{"formula": "5-layer MoSe2 stack with stacking sequence AbA CaC BcB CaC AbA from bottom to top", "case": "stacking listed bottom to top, anions in uppercase", "xc": "r²SCAN+rVV10", "remark": "not checked against measurements", "mean electrostatic potential at layer 5's atoms minus layer 4's (from the bottom) [mV]": -55.6, "electron transfer upward from layer 4 to layer 5 [×10¹² cm⁻²]": 1.57}